polar orthorhombic (Pca21) Hf0.5Zr0.5O2 with Er on 6.25% of the cation sites and compensating vacancies on 1.56% of the O sites, clamped to the polar phase's (001) plane at +2% biaxial strain, in its own lowest orientation, one quasi-random Hf15Zr15Er2O63 cell
functional: r²SCAN+rVV10
mean Er charge state from Bader partitioning, positive for electron loss: 2.21 e
mean Hf charge state from Bader partitioning, positive for electron loss: 2.73 e
mean Zr charge state from Bader partitioning, positive for electron loss: 2.69 e
mean O charge state from Bader partitioning, positive for electron loss: -1.36 e

rhodium silicide RhSi in #62, random substitution of silicon by chlorine, 6.0 per 100 lattice sites, or 12% of the Si sites
functional: DFT-PBEsol
remark: a cell changed shape, which a film might not allow
RMS atomic displacement from lattice sites: 0.14 Å
largest principal strain against the perfect crystal at equal volume, in any cell, uncertain by up to 2 points: 4.9 %

a shorted capacitor of tetragonal (P4mm) BaTiO3 (001) between Fe(001) electrodes, 16 cation planes thick, ending in TiO2 below and BaO above, bcc Fe strained to fit the film, abrupt single-domain model, polarized away from the top interface
functional: r²SCAN+rVV10
remark: the same calculation in HSE06 missed its lab check; carriers spilled into the film in r2SCAN+rVV10, so barriers and fields reflect a pinned band edge, not the interface
EC − EF at the interface that the polarisation points away from: -0.14 eV
electron Schottky barrier height with polarization pointing toward the interface: -0.12 eV
EF − EV at the interface that the polarisation points away from: 2.36 eV
hole Schottky barrier height with polarization pointing toward the interface: 2.34 eV

fluorinated monoclinic HfO2(001), with 7.6 bridging F per nm², after replacing 1.9 O per nm² by 2 F each, 1.05 nm² cell
functional: r²SCAN+rVV10
remark: a rebuilt layer, which a real surface needn't reach; from a provisional projection; the starting surface has a lower form
average ICOHP of intact back bonds to F and O before modification, for surface Hf that bonds to 1 added F: -4.36 eV

Zr(NEtMe)4 adsorbed on Si(111), with one Cl on each top Si atom, coverage 0.65 per nm², intact
functional: r²SCAN+rVV10
remark: the gap nearly closes, so it's sensitive to the cell and method
shortest nonbonded H···Cl distance between adsorbate H and surface Cl: 2.76 Å
largest Zr-N bond length change upon adsorption: 0.026 Å
largest C-H bond length change upon adsorption: -0.010 Å

O diffusion along the coincidence-site-lattice interface between Ru(0001) and Ti-terminated TiN(111), matched at 16:13 surface cells, rotated by 13.9°, TiN strained by 0.3% and 0.3%
functional: DFT (r2SCAN)
remark: this method missed its lab check; an idealized interface
substitutional oxygen energy relative to the most stable oxygen state there: 1.34 eV
interstitial oxygen energy relative to the most stable oxygen state there: 0.00 eV

cobalt silicide CoSi in #198, disorder due to antisite defects, long-range order parameter 0.75, where 1 is ordered and 0 random, begun with parallel moments
functional: DFT-PBEsol
closest Co···Co contact: 2.22 Å
minimum interatomic distance r_min for Co-Si pairs: 2.11 Å
closest Si···Si contact: 2.37 Å

h-BN in #194, Be_B-Si_B pair, at the measured lattice, charge +1, spin 1/2, about C1 symmetry, nucleus: B with 3 N at 1.43 to 1.45 Å, 1.45 Å from the atom with the most spin
functional: r²SCAN on HSE06 geometries
remark: in a test radical the isotropic part was over 25% off the all-electron value
¹¹B Fermi contact term A_iso: -17.6 MHz
¹¹B anisotropic hyperfine constant b (A∥ = a + 2b): 2.35 MHz